DFT results

Calculations on the initial uptake of HfI4 after the inhibitor trimethoxy(propyl)silane (100 Pa; a full layer wherever it stays) on bare W(110) as against amorphous SiO<sub>2</sub> with 4.1 × 10¹⁴ OH/cm² (p<sub>precursor</sub> = 10 Pa) with transition-state theory on optB88-vdW//r²SCAN+rVV10 (no better than guessing on published processes) (remark: r2SCAN+rVV10 missed its lab check on sticking probabilities; first steps on ideal surfaces, not a film's selectivity; one patch of a glass that a learned potential made; the limits are for a further step that takes 1 s or no time; the reference surface relaxed to a lower form; the slab has a lower form; this approach missed its lab check on selectivity) yield a lower limit of log_10[R<sub>uptake</sub>(W(110))/R<sub>uptake</sub>(SiO<sub>2</sub>)] at 150 °C of -5.5 and a maximum log10 ratio of uptake rates, W(110) over SiO<sub>2</sub>, at 150 °C (upper bound) of -2.7.